Calculated properties

| Formula | System | Method | Remark | Result |
|---|---|---|---|---|
| N_O + H near the interface of amorphous Al<sub>2</sub>O<sub>3</sub> on amorphous InGa<sub>3</sub>Zn<sub>2</sub>O<sub>8</sub> | 6.3 Å deep in a-InGa<sub>3</sub>Zn<sub>2</sub>O<sub>8</sub>, measured from interface 1 | r²SCAN | one site in one model; a metastable level in HSE06; the glass itself may hold the carrier; includes a wider rearrangement of the stack; an unsure charge correction; the same calculation in HSE06 missed its lab check | (+3/+2) charge transition level above the VBM of amorphous InGa<sub>3</sub>Zn<sub>2</sub>O<sub>8</sub> 1.46 eV |
| Zn on Hf's site near the interface of amorphous HfO2 on amorphous InGa3Zn2O8 | 1.3 Å into the amorphous HfO2 from interface 2, at a site bonded to 6 O | HSE | one site in one model; a metastable level; a broken-symmetry spin state; this method missed its lab check | (+1/0) charge transition level above the VBM of amorphous InGa<sub>3</sub>Zn<sub>2</sub>O<sub>8</sub> 0.60 eV; (+1/0) charge transition level below the CBM of amorphous InGa<sub>3</sub>Zn<sub>2</sub>O<sub>8</sub> 2.26 eV; (+1/0) charge transition level above the VBM of amorphous HfO<sub>2</sub> 0.53 eV; (+1/0) charge transition level below the CBM of amorphous HfO<sub>2</sub> 5.02 eV |